Calculated properties

When HgSbS2 in P3m1 is calculated with PBE, the density is 5.332 g/cm³, the mean distance to the nearest neighbour is 2.587 Å, the lattice constant a is 4.839 Å, the lattice constant c is 5.934 Å and the mean distance from the S site to its 4 nearest neighbours is 2.766 Å.

When VSSe in P-3m1 is calculated with PBE+D3(BJ), the density is 4.999 g/cm³, the mean distance to the nearest neighbour is 2.384 Å, the lattice constant a is 3.212 Å, the lattice constant c is 12.04 Å and the mean distance from the V site to its 6 nearest neighbours is 2.410 Å.

When PbSiCSn in R3m is calculated with rev-vdW-DF2, the density is 7.609 g/cm³, the mean distance to the nearest neighbour is 2.253 Å, the lattice constant a is 3.199 Å, the lattice constant c is 27.03 Å and the mean distance from the Pb site to its first shell of neighbours is 2.849 Å.

When InPdYO4 in I4mm is calculated with PBE, the density is 6.889 g/cm³, the mean distance to the nearest neighbour is 2.139 Å, the lattice constant a is 3.933 Å, the lattice constant c is 11.66 Å and the mean distance from the Y site to its 4 nearest neighbours is 2.257 Å.